crystal & space group & system & functional & remark & result \\
\hline
ZrBr$_4$(g) + 7 Al(CH$_3$)$_3$(g) → ZrAl$_3$(s) + 4 Al(CH$_3$)$_2$Br(g) + 13 CH$_3$(g) & - & - & optB88-vdW//rev-vdW-DF2 & this method missed its lab check, putting depositions too far uphill & reaction energy (electronic) 22.21 eV; reaction Gibbs energy at 200 °C with all gaseous species at partial pressures of 1 bar 15.46 eV; reaction Gibbs energy at 300 °C with all gaseous species at partial pressures of 1 bar 14.27 eV; reaction Gibbs energy at 400 °C with all gaseous species at partial pressures of 1 bar 13.10 eV \\
amorphous InGaZnO$_4$ surface with OH at an areal density of 6.9 nm⁻² & - & N atom (in C3H10NOSn; bonded to 2 C and Sn, and to Ga of the surface) of the adsorbed product of the step O-SnMe(NMe2)2* + H2O → O-SnMe(NMe2)(OH)* + HNMe2 (earlier: SnMe(NMe2)3 binds at O-H and loses NMe2 as HNMe2), adsorption density 0.86 nm⁻² & r²SCAN ΔSCF on r²SCAN+rVV10 geometries & its lab check passed, but had no case like this; one small patch, and a learned potential made the glass; the surface is metastable, as it has a lower form; the product may have lower forms & N 1s BE (vs. E$_{vac}$ of the adsorbate-free surface, one-point calibration to experiment) 403.93 eV \\
the reaction HCHO* → HCO* + H* on Rh(111) precovered with 1.9 (EtCp) per nm² & - & 1.57 nm² cell & optB88-vdW//rev-vdW-DF2 & the same calculation in rev-vdW-DF2 missed its lab check on clean surfaces' barriers; the clean surface's cell may differ in width & transition-state destabilization relative to the clean surface, both energies referenced to the gas (positive = less stable) 0.04 eV \\
rhombohedral YOF & R-3m & Cr on Y's site, with the pure elements as reservoirs & HSE06 hybrid DFT & a hybrid suits this metal reservoir poorly; not checked against measurements & formation energy (charge -1, Fermi level at VBM) 9.27 eV; formation energy (charge -2, Fermi level at VBM) 15.27 eV; formation energy (charge -3, Fermi level at VBM) 21.85 eV \\
Ta$_2$N & P$\bar{3}$1m, no. 162 & V_Ta–C complex, C-Ta coordination number 5, off-lattice host N, incl. vacancy formation, μ_C from CH$_4$ with H$_2$ as product, μ_Ta from the pure element & RPBE on rescaled r²SCAN geometries & not checked against measurements & E$_{sol}$ (no ZPE) 3.23 eV; impurity solution energy after r2SCAN zero-point correction 2.70 eV \\
the aqueous cleavage of the Si-N bond of Si(NHSiH3)(NH2)2-NHSiH3 (a cluster model of silicon nitride) by HF with H3PO4 & - & 3 further explicit waters, etchant at 1 mol/L, its parts already together, associative path & ωB97M-V/C-PCM//B3LYP-D4 & this method missed its lab check; probably overstates the barrier, as another protonated group would leave first; ωB97M-V's Si-N barriers are far below those from measured etch rates & largest free energy barrier at 25 °C measured from the reactants or any preceding minimum 34.3 kJ/mol; lg(k/s⁻¹) per bond from Eyring theory at 25 °C and c(preassociated etchant) = 1 mol/L 6.8 \\
hexagonal La2O3 & P-3m1 & Y on La's site next to interstitial O, charge +2, at a 4-fold site of O, C1 symmetry, atom: the other of the defect's two O, with 1 O, 1 Y and 3 La as neighbours & r2SCAN meta-GGA & the structure may be metastable in r2SCAN & Einstein frequency along the stiffest axis (all other atoms fixed) 659 1/cm; middle principal Einstein frequency of the atom with the rest of the lattice held fixed 417 1/cm; Einstein wavenumber along the softest principal axis (all other atoms fixed) 173 1/cm \\
zero-bias MIM junction of FE ZrO$_2$(001) (Pca2_1) with Re(0001) on both sides & - & 8 cation layers, hexagonal close-packed Re strained into lattice match with the film, sharp-interface monodomain model, P relative to Fm-3m fluorite & TASK on r²SCAN+rVV10 geometries & the same calculation in r2SCAN+rVV10 missed its lab check; the electrode is strained by up to 6.0%; includes any change in the interface's bonding & change in the interfacial barrier E$_C$ − E$_F$ on ferroelectric switching (P away from minus toward the electrode) -0.99 eV \\
amorphous In-Ga oxide (In:Ga = 1:5) & - & O atom (bonded to 3 Ga; 2.87 Å from the defect) at an O vacancy (charge 0; the missing O was bonded to 3 Ga; nearest metals Ga at 1.4 Å, Ga at 1.7 Å, Ga at 2.1 Å, Ga at 3.1 Å and Ga at 3.6 Å) & r2SCAN meta-GGA & such values missed their lab check; a learned potential made the glass & ¹⁷O quadrupole coupling constant (C_Q) 5.65 MHz; quadrupolar asymmetry parameter η$_Q$ 0.20 \\
non-crystalline In-Zn oxide of metal composition In:Zn = 5:1 & - & O atom (bonded to 4 In; 2.90 Å from the defect) at interstitial H (charge -1; as H on metal; nearest metals In at 1.9 Å, In at 1.9 Å, In at 3.1 Å, In at 3.3 Å and Zn at 3.4 Å) & LAK on r²SCAN geometries & such values missed their lab check; a learned potential made the glass; usually not the lowest form at this charge & ¹⁷O quadrupole coupling constant (C_Q) 1.90 MHz \\
decomposition of surface-bound AlH$_2$(CH$_2$CHCH$_2$) to surface-bound AlH$_2$ and CH$_2$CHCH$_2$ on aluminum-terminated Ni$_2$Al$_3$(10$\bar{1}$1) & - & - & RPBE//rev-vdW-DF2 & the barrier may be too low, as DFT didn't follow the whole path & energy barrier for the surface reaction from the adsorbed initial state 0.39 eV; E$_{TS}$ relative to the gas-phase reactant -1.39 eV \\
gas-phase dissociation MoO2(OiPr) → MoO2 + OiPr & - & - & CCSD(T)//ωB97X-D3(BJ) & not checked against measurements; some of this molecule's thresholds have a large triples correction & 0 K bond dissociation energy 4.71 eV \\
a shorted capacitor of tetragonal (P4mm) PbZr0.5Ti0.5O3 (001) between Co-ended CoAl(001) electrodes & - & 17 cation planes thick, ending in (Zr,Ti)O2, ordered alloy, CsCl-type CoAl strained to fit the film, abrupt single-domain model, planes counted from the interface that the polarization points away from & r²SCAN+rVV10 & not checked against measurements & average cation Bader charge in cation layer 7 2.46 e; average cation Bader charge in cation layer 8 1.40 e; average cation Bader charge in cation layer 9 2.46 e; average cation Bader charge in cation layer 10 1.40 e; average cation Bader charge in cation layer 11 2.46 e; average cation Bader charge in cation layer 12 1.40 e \\
Nb4N3 & I4/mmm & Ni migration by the interstitial mechanism & RPBE on r²SCAN geometries & not checked against measurements; a lower path may be missing & barrier to migration parallel to the (001) plane 3.38 eV; upper-bound activation energy for migration in three dimensions 4.15 eV; formation energy of the highest transition state for Ni migration, referenced to bulk Ni 5.40 eV \\
Mg-doped AlP (F-43m, 6.25% of Al sites substituted, 1.5×10²¹ cm⁻³) & - & regularly spaced neutral dopants, constrained to the pristine r2SCAN cell, no SO coupling & HSE06 on r²SCAN geometries & this method missed its lab check & optical effective mass of the valence-band holes 0.690 m₀; ω$_p$ (unscreened) 1.74 eV \\
the reaction Ni(iPr-amd)2* → Ni(CH3CH(CH2)NC(CH3)NCH(CH3)CH3)(iPr-amd)* + H* on Al/Ni-terminated NiAl(110) precovered with 2.4 CH3 per nm² & - & 1.64 nm² cell, iPr-amd: N,N'-diisopropylacetamidinate & rev-vdW-DF2 & DFT didn't follow the whole path & net adsorbate charge at the transition state from Bader analysis -1.59 e \\
amorphous In-Ga oxide (In:Ga = 3:1) & - & In atom (bonded to 6 O at 2.08 to 2.31 Å), defect-free, quenched sample 5 & HSE06 on r²SCAN geometries & such values missed their lab check, which had only other elements; a learned potential made the glass & ¹¹⁵In nuclear quadrupole coupling constant (C_Q) -120 MHz \\
TiSi & Pnma, no. 62 & isolated 1.95 nm thick (100) slab, atomic layers: 24, termination: Ti on Si (both faces), unrelaxed first interlayer spacing: 0.86 Å, temperature: 300 K, current direction: [010] & RPBE on rescaled r²SCAN geometries & not checked against measurements; very sensitive to the Fermi level & ballistic conductance per unit width G/W 4.92 G₀/nm; conductance per unit cross-section in the ballistic limit 0.193 ×10¹⁵ S/m²; area-normalized ballistic conductance relative to bulk 0.765; ratio of electrical conductivity to that of the bulk for a common constant relaxation time 0.431 \\
AlF$_2$* → AlF* + F* on Al/Ru-terminated RuAl(110) & - & - & harmonic transition-state theory on RPBE//rev-vdW-DF2 & - & log10 of the rate constant of the forward reaction in s⁻¹ at 200 °C 8.0; log10 of the rate constant of the forward reaction in s⁻¹ at 300 °C 8.9; log10 of the rate constant of the forward reaction in s⁻¹ at 400 °C 9.5; log10 of the backward rate constant in site⁻¹ s⁻¹ at 300 °C and unit coverages 12.7 \\
non-crystalline In-Ga oxide of metal composition In:Ga = 1:1 & - & O atom (bonded to 3 In and 1 Ga at 1.93 to 2.33 Å), melt-quench model no. 7, without defects & HSE06 on r²SCAN geometries & such values missed their lab check; a learned potential made the glass & ¹⁷O quadrupole coupling constant (C_Q) 2.95 MHz \\
a-InGaZnO (In:Ga:Zn = 1:4:1) & - & O atom (neighbours Ga at 1.80 Å (which has 4 O), Ga at 1.94 Å (4 O), Zn at 1.97 Å (5 O)), quenched structure 2, no defects, broadening of 1 eV, energy axis shifted so the ZnO peak matches experiment & LAK with a full core hole on r²SCAN geometries & not checked against measurements; a learned potential made the glass & O K-edge absorption cross section at the 1st of 3 peaks 1.01 Mb; O K-edge XANES peak height (absolute cross section, 2nd of 3 peaks) 0.85 Mb; oxygen K-edge X-ray absorption cross section at peak 3 of 3 0.41 Mb \\
a-InGaZnO (In:Ga:Zn = 1:1:2) & - & Zn atom (bonded to 4 O; 3.76 Å from the defect) at an O vacancy with one H 2.1 Å away (charge -1; as H on metal; the missing O was bonded to 2 Ga and 1 Zn; the metals nearest to the vacant site are Ga at 1.4 Å, Ga at 1.4 Å, Zn at 2.1 Å, In at 3.1 Å and Zn at 3.1 Å) & HSE06 on r²SCAN geometries & such values missed their lab check; a learned potential made the glass; metals trap two of the electrons, and in HSE06 such forms are almost never as stable as charge +1 & ⁶⁷Zn NMR quadrupolar coupling parameter C_Q -11.2 MHz \\
pristine Mo(110) slab & - & band of the symmetric C-H stretch of CH3 bonded to N (one mode per cell) at the reacting site after the step NMe2* → MeN=CH2* + H* (earlier: NMe2 is adsorbed alone), 1.1 nm² supercell & r²SCAN+rVV10 & the product may have lower forms & mean bond length ⟨r⟩ of the stretching bonds 1.096 Å; longitudinal interatomic force constant (Cartesian IFC) of the bond 29.0 eV/Å² \\
TaN & P$\bar{6}$m2, no. 187 & Bi diffusion via vacancies, occupying the N lattice site, associated with a missing N atom & r2SCAN meta-GGA & a structure wasn't relaxed in its final electronic state & net Bader charge of the Bi atom in the transition state -0.79 e; μ(Bi) at the transition state 0 μB; saddle-point relaxation volume 26.6 Å³; minimum Bi-Ta distance at the transition state 2.45 Å; minimum Bi-N distance at the transition state 2.95 Å \\